First-principles data

* NpThNa2N4 (space group No. 10): r2SCAN atomic volume 15.6 Å³ per atom
* CuZr2P (space group No. 38): r2SCAN unscreened Drude plasma frequency ħω_p 3.90 eV, minimum unscreened plasma energy over polarizations 3.05 eV, lowest-energy plasmon 17.67 eV, solar absorptivity of the opaque material 51 %, light transmittance τv of a 10 nm layer 26 %, width of the hyperbolic region 0.00 eV
* Ga3ZnMg4 (space group No. 123): r2SCAN real part ε1 of the complex permittivity for 633 nm light -25, ε2 at 633 nm 4.7
* Bi14O24Se (space group No. 1): r2SCAN number of electrons in occupied 6s states per Bi atom 1.7, normalized first moment of the occupied Bi 6s projected density of states about the VBM -8.02 eV, number of electrons in occupied 6p states per Bi atom 1.4, normalized first moment of the occupied Bi 6p projected density of states about the VBM -3.23 eV, number of electrons in occupied 4p states per Se atom 1.4, normalized first moment of the occupied Se 4p projected density of states about the VBM -6.12 eV
* WTiC2 (space group No. 166): r2SCAN imaginary part of the dielectric constant due to interband transitions at 3 eV 12, imaginary part of the dielectric constant due to interband transitions at 5 eV 11
* Ni4BaSb12 (space group No. 204): r2SCAN number of electrons in occupied 5p states per Ba atom 6.0, band center ε_5p − EF of occupied Ba states -14.46 eV, number of electrons in occupied 3d states per Ni atom 8.9, band center ε_3d − EF of occupied Ni states -2.40 eV, number of electrons in occupied 5s states per Sb atom 1.8, band center ε_5s − EF of occupied Sb states -9.63 eV
* GdPt2Ge2 (space group P4/nmm): r2SCAN electronic DOS at the Fermi energy 0.48 per eV per atom
* Sn5O2(PO4)2 (space group P-1): r2SCAN Pugh ratio (K/G) 1.43, speed of longitudinal sound waves 2.75 km/s, shear sound velocity 1.65 km/s, average speed of sound 1.83 km/s, Debye temperature (ΘD) 210 K, minimum lattice contribution to the thermal conductivity 0.50 W/(m K)
* Cs2Th(SH)2S2 (space group P-1): r2SCAN+rVV10 normalized first moment of the occupied H 1s projected density of states about the VBM -4.47 eV, number of electrons in occupied 3p states per S atom 4.8, normalized first moment of the occupied S 3p projected density of states about the VBM -1.39 eV
* KNiRhBr6 (space group P312): r2SCAN+U+rVV10 number of electrons in occupied 3p states per K atom 6.0, normalized first moment of the occupied K 3p projected density of states about the VBM -12.69 eV, number of electrons in occupied 3d states per Ni atom 8.3, normalized first moment of the occupied Ni 3d projected density of states about the VBM -3.64 eV, number of electrons in occupied 4d states per Rh atom 7.8, normalized first moment of the occupied Rh 4d projected density of states about the VBM -1.94 eV
* Bi3B7O12 (space group No. 2): r2SCAN + SOC spin splitting ΔEVB 0.00 meV, k-linear spin-splitting coefficient of the valence band 0.00 eV Å, spin-orbit-induced spin splitting in the conduction band 0.00 meV, spin-splitting coefficient α for conduction electrons 0.00 eV Å
* Ga2Mn3Ho3Si (space group No. 189): r2SCAN plasma frequency 1.69 eV, root-mean-square Fermi velocity 2.04 ×10⁵ m/s, resistivity–mean free path product (ρλ) 42.3 ×10⁻¹⁶ Ω m², minimum plasma energy ħω_p 0.82 eV, ħω_p (max) 2.69 eV, ρλ product along the best axis 18.0 ×10⁻¹⁶ Ω m²
* ZrZnSr2Se5 (space group No. 36): r2SCAN+rVV10 EFG tensor eigenvalue Vzz for Zn 7.36 ×10²¹ V/m², EFG asymmetry parameter η at the Zn site 0.42, magnitude of the Zn quadrupole coupling constant 21.7 MHz, highest-frequency Zn NQR line 6.31 MHz, EFG tensor eigenvalue Vzz for Zr -5.39 ×10²¹ V/m², EFG asymmetry parameter η at the Zr site 0.18
* RhCuCa2N2 (space group No. 47): r2SCAN heat of formation -0.67 eV per atom
* NiHo3Ge2 (space group No. 62): r2SCAN electronic DOS at the Fermi energy 0.44 per eV per atom
* Nb3Sr2RbO10 (space group No. 123): r2SCAN K0 100 GPa